First-principles data

At the HSE06+D3(BJ) level, a bromine atom occupying an iodine lattice site (BrI) in SbSI (space group C2/m) (site fraction 1/12) shows a calculated max. energy gap near EF of 1.981 eV and a calculated HOMO-LUMO energy gap ΔEHL of 1.981 eV. As measured, undoped SbSI (phase not stated) has an optical gap of 1.95 eV (single crystal, light polarized perpendicular to spontaneous polarization, optical absorption). At the rev-vdW-DF2 level, the ordered Ta0.5Nb0.5NiAl2(010) surface (space group Cm) (9.4 Å thick film) (remark: doubtful: it includes the strain energy of another functional's geometry) shows a γ_surf of 2.01 J/m2. According to HSE06 hybrid DFT, ordered Ba0.5Ca0.5As (space group P-6m2) has a formation energy per atom of -1.22 eV per atom. According to MACE-MPA-0 (machine-learned potential), a neutral molybdenum-site vacancy (VMo) in Ti3MoSi4 (space group Cmc2_1) (relative to the pure elements, supercell of 32 atoms) has an energy of formation of 1.84 eV. At the WC level, the SrZnRhSn2(100) surface (space group P4/nmm) (4.6 Å thick film) shows a calculated E_gap of 0.00 eV. At the DFT (PBEsol) level, a tin atom occupying a magnesium lattice site (SnMg) (next to 4 Mg and 4 Zr) in Mg2ZrRh (space group F-43m) (site fraction 1/16) shows a DOS within ~0.4 eV of EF of 0.760 states/eV per atom. At the r2SCAN meta-GGA level, Sr2InSn (space group P2_1/m) shows a smallest interatomic separation of 2.965 Å. At the HSE06 hybrid DFT level, a gallium atom occupying an aluminum lattice site (GaAl) (next to 10 Al and 3 Co) in Co2Al5 (space group P6_3/mmc) (site fraction 1/20) shows a DOS within ~0.4 eV of EF of 0.145 states/eV per atom.